DFT results

PBEsol on HSE06 geometries predicts that Co on Si's site in diamond cubic Si [Fd-3m] (charge -1, spin 1, about Cs symmetry, nucleus: Si with 1 Co at 2.31 Å and 3 Si at 2.34 to 2.35 Å, 2.31 Å from the atom with the most spin) has a N↑ − N↓ in the atom's Voronoi cell of 0.124 electrons.

DD-PBE0 on HSE06 geometries predicts that manganese at the silicon position (Mn_{Si}) in 4H-SiC (4H polytype, charge -1, spin 2, on the quasi-cubic site of Si, about Cs symmetry, nucleus: Si with 4 C at 1.83 to 1.90 Å, 3.09 Å from the atom with the most spin, mean of 2 alike, the lower in isotropic coupling's size of 2 such) has a N↑ − N↓ in the atom's Voronoi cell of 0.021 electrons.

PBEsol on HSE06 geometries gives hydrogen in an interstitial position adjacent to aluminum at the hafnium position (H_{i}–Al_{Hf}) in monoclinic HfO2 (charge -1, spin 1/2, about C1 symmetry, nucleus: Hf with 7 O at 2.05 to 2.36 Å and 1 H at 2.56 Å, with the most spin) (remark: this charge is never the stable one) a N↑ − N↓ in the atom's Voronoi cell of 0.221 electrons.